compound & symmetry & system & functional & remark & result \\
\hline
octafluoronaphthalene (C10F8) & - & under uniaxial strain of +2.4% in the [010] direction, other dimensions fixed & rVV10 & - & mean nearest-neighbor separation 1.359 Å; minimum first-shell distance around C 1.344 Å; maximum first-shell bond length around carbon 1.447 Å \\
MnCu4In3 & P3m1 & - & PBEsol & - & density of electronic states g(E) within roughly 0.2 eV on either side of the Fermi level 0.411 states/eV per atom; spin polarization ratio near the Fermi energy -15.61 %; maximum atom-resolved spin moment 3.536 μ_B \\
MoSeTe & Pm & - & optB88-vdW & doubtful: it includes the strain energy of another functional's geometry & heat of formation -0.32 eV atom⁻¹ \\
VBr3 & C2/m & spins alternating (001) planes & HSE06+D3(BJ) & - & calculated band gap 2.25 eV \\
NbMo & C2/m & - & HSEsol & - & calculated band gap 0.00 eV \\
GdPdSn & P-62m & using the GdPdAl cell parameters & PBEsol+SOC & - & net spin moment 2.36 μB per atom \\
BaCaMg4Bi4 & Cmmm & - & HSE06 & - & calculated min. direct gap 0.225 eV \\
C22H24S2 & P-1 & at 1 GPa & rVV10 & - & calculated min. direct gap 2.445 eV \\
Cu2ZnZrSe4 & Ama2 & - & PBEsol & - & heat of formation -0.63 eV atom⁻¹ \\
ZrPtAl & P-62m & - & HSE06 & - & density of electronic states g(E) within roughly 0.2 eV on either side of the Fermi level 0.195 states/eV per atom \\
Bi3SbS3 & P2_1/m & - & ωB97X & - & calculated min. direct gap 4.760 eV \\
Zr2OsCo & R-3m & (110) biaxial strain, ε = +1.5% & HISS & not the ground state & calculated band gap 0.00 eV \\
V3B2 & P4/mbm & +1.6% biaxial strain in the (001) plane & PBEsol & doubtful: two programs disagree under PBEsol & reflectance at 589 nm 48.87 %; 589 nm extinction coefficient 2.664; 193 nm extinction coefficient 2.197 \\
ordered ScTe0.75Se0.25 & Pm-3m & Imma ordered phase, 50% dissimilar pairs & r²SCAN & doubtful: two programs disagree under PBEsol & total-energy difference E − E(ordered Cmmm) 50.06 meV per atom \\
CsAuTeSe2 & C2/c & - & OFR2 & - & heat of formation -0.52 eV atom⁻¹ \\
Fe6PtPdNi2 & P4mm & - & PBEsol & without LO-TO splitting & highest-frequency Γ mode without LO–TO splitting 299 cm-1 \\